First-principles data

At the rev-vdW-DF2 level, Co(CH3CH(CH3)NCHCNCH(CH3)CH3) adsorbate on CoSi2(110) with mixed Co/Si termination shows a Bader charge on the adsorbate (net) of -1.44 e, a ΔWF on adsorption, 1.62 nm² per adsorbate of -0.85 eV and a maximum harmonic vibrational wavenumber of the adsorbate of 3030 cm-1.
At the rev-vdW-DF2 level, CH3CNC(CH)CH2 adsorbed on Al/Cu-terminated θ-CuAl2 (101) slab shows a Bader charge on the adsorbate (net) of -2.34 e, a ΔWF on adsorption, 1.41 nm² per adsorbate of -0.43 eV and a maximum harmonic vibrational wavenumber of the adsorbate of 3034 cm-1.
At the rev-vdW-DF2 level, Mo(PF3)6 on I/Mo(110) at an I precoverage of 3.4 atoms/nm² (A = 1.75 nm²) (remark: a ligand is bound by another atom than usual) shows a Bader charge on the adsorbate (net) of -0.80 e, an adsorption-induced work function shift Δφ of 0.88 eV and a maximum harmonic vibrational wavenumber of the adsorbate of 898 cm-1.
According to rev-vdW-DF2, SiH4 on the (111) face of rhodium precovered by N,N′-dimethylacetamidinate at 2.5 per nm² (1.57 nm² cell, Me-amd: N,N'-dimethylacetamidinate) (remark: it may split as it lands) has a Bader charge on the adsorbate (net) of 0.00 e, an adsorption-induced work function shift Δφ of 0.02 eV and a maximum harmonic vibrational wavenumber of the adsorbate of 2181 cm-1.